SiHN(C(CH₃)(NCH₃))(CH₃)* → Me-amd* + SiH* on the Rh(111) surface, Me-amd: N,N'-dimethylacetamidinate; optB88-vdW//rev-vdW-DF2 (remark: not checked against measurements); reaction energy for separately adsorbed reactants and products: -0.10 eV
CH₂NCH(ads) → CHNCH(ads) + H(ads) on CoAl(110) with mixed Al/Co termination; rev-vdW-DF2 (remark: not checked against measurements); reaction energy for separately adsorbed reactants and products: 0.07 eV
elementary step *SiH₃OC(CH₃)(CHC(CH₃)(O)) → *acac + *SiH₃ over RuSi(110) (CsCl-type, Ru/Si-terminated), acac: acetylacetonate; r2SCAN+rVV10//rev-vdW-DF2 (remark: not checked against measurements; a lower, chelated state may have been missed); reaction energy for separately adsorbed reactants and products: 0.25 eV
reaction Pt(MeCp)(CH3)* → Pt(MeCp)* + CH3* on Si-terminated PtSi(011) (axes b < a < c); rev-vdW-DF2 (remark: this method puts whole depositions too far uphill); reaction energy for separately adsorbed reactants and products: -1.20 eV
β-Si3N4(0001) with 6.0 Si-H and 6.0 NH per nm², reaction aniline → NHPh* + H* (by N-H scission, opening one of the surface's Si-N bonds), 1.50 nm² cell; ωB97M-V//r2SCAN+rVV10 (remark: not checked against measurements); energy of the adsorbed products relative to the separated reactants: 1.05 eV
bare Mo(110) slab, reaction pyridine → C5H4N* + H* (by C-H scission), 1.12 nm² supercell; rev-vdW-DF2//r2SCAN+rVV10 (remark: not checked against measurements); energy of the adsorbed products relative to the separated reactants: -2.95 eV
elementary step CH₃CH(CH₂)NC(CH₃)O* + * → CH₃CH(CH)NC(CH₃)O* + H* on Co(0001); r2SCAN+rVV10//rev-vdW-DF2 (remark: not checked against measurements); reaction energy for separately adsorbed reactants and products: 0.00 eV
O atom transfer from adsorbed CH₃O to the Al-terminated θ-CuAl₂(001) surface, leaving CH₃*; RPBE//rev-vdW-DF2 (remark: not checked against measurements); reaction energy for separately adsorbed reactants and products: -1.54 eV
surface reaction COH_ads → OH_ads + C_ads at the Si-terminated (111) surface of NiSi₂; rev-vdW-DF2 (remark: not checked against measurements); reaction energy for separately adsorbed reactants and products: -0.82 eV
N₂H₄* dissociation to 2 NH₂* on the Ir(111) surface covered with 7.8 NH per nm², surface cell area 1.03 nm²; RPBE//rev-vdW-DF2 (remark: not checked against measurements; the layer rearranges into a higher form than its reference, and a lower one may exist); reaction energy for separately adsorbed reactants and products: -0.72 eV
surface reaction cyclo[CCCHCHCH]* → CHCHCHCC* on a CoSi₂(111) surface terminated by Si; optB88-vdW//rev-vdW-DF2 (remark: not checked against measurements); reaction energy for separately adsorbed reactants and products: 0.65 eV
hydrogenated amorphous silicon carbonitride (SiCN:H) with 39% H (modelled as Si36N22C28H54), reaction Si-C + HCl → Si-Cl + H-C of one molecule with one Si-C bond, at one 1.85 Å bond picked as typical, with the attacked Si bonded to 1 H, 1 N and 2 C, and the leaving C to 1 H and 3 Si at angles of 106°, 110° and 116° to the bond; PBE0-D3(BJ) on r2SCAN+rVV10 geometries (remark: the same calculation in r2SCAN+rVV10 missed its lab check on reaction energies; the glass is a bond-switching model); Δ_rE relative to the infinitely separated molecule and glass, negative if exoergic: 0.81 eV
clean Si(001)-2×1, reaction Si2H6(g) → Si2H5* + H* (dissociative adsorption; Si2H5 goes to the Ge atom and H to the Si atom) at neighbouring atoms of two dimers in one row (bare Si and bare Ge), 2.36 nm² cell; r2SCAN+rVV10 (remark: not checked against measurements; a state with two lone dangling bonds may have a lower, spin-polarized form); product energy referenced to the separated reactants: -2.09 eV
TiF₄_ads → TiF₃_ads + F_ads on aluminum-terminated Al₃Ti(110); r2SCAN+rVV10//rev-vdW-DF2 (remark: this method puts whole depositions too far uphill; may include the slab's own magnetism); reaction energy for separately adsorbed reactants and products: 0.80 eV
α-cristobalite SiO2(101) with 4.9 single silanols per nm², reaction O-Zr(C5H5)(NMe2)2* + H → O-Zr(C5H5)(NMe2)* + HNMe2 (ligand's removal by a hydrogen atom; following O-H* + ZrCp(NMe2)3 → O-Zr(C5H5)(NMe2)2* + HNMe2; the grafted Zr is bonded to one O of the surface), 1.63 nm² cell; ωB97M-V//r2SCAN+rVV10 (remark: not checked against measurements; other bonds change too); ΔE_rxn from the separated reactants to the separated products: -0.91 eV; energy of reaction from isolated reactants to adsorbed products, before any product desorbs: -2.16 eV; ΔE_des of the gaseous product: 1.25 eV
the reaction Mo(NH2)F6* → Mo(NH2)F5* + F* on Mo/N-terminated β-Mo2N(001); RPBE//rev-vdW-DF2 (remark: this method puts whole depositions too far uphill); reaction energy for separately adsorbed reactants and products: -0.93 eV